First-principles data

With transition-state theory on rev-vdW-DF2//r²SCAN+rVV10 (no better than guessing on published processes), we obtain for the initial uptake of HfCl4 after the inhibitor N,N-dimethylaniline (100 Pa; a full layer wherever it stays) on bare W(110) versus amorphous SiO2 with 4.1 OH per nm² (precursor at 10 Pa) (remark: this method missed its lab check on sticking probabilities; first steps on ideal surfaces, not a film's selectivity; one patch of a glass that a learned potential made; the limits are for a further step that takes 1 s or no time; the slab has a lower form; this approach missed its lab check on selectivity; uptake on W(110) may be too low) a lower bound on the orders of magnitude by which uptake is faster on W(110) than on SiO2 at 150 °C of -10.2, a lower bound on the orders of magnitude by which uptake is faster on W(110) than on SiO2 at 250 °C of -11.3, a lower bound on the orders of magnitude by which uptake is faster on W(110) than on SiO2 at 350 °C of -11.7, an upper limit of log10 of the uptake rate on W(110) over that on SiO2 at 150 °C of 0.0, an upper limit of log10 of the uptake rate on W(110) over that on SiO2 at 250 °C of 0.3 and an upper limit of log10 of the uptake rate on W(110) over that on SiO2 at 350 °C of 0.4.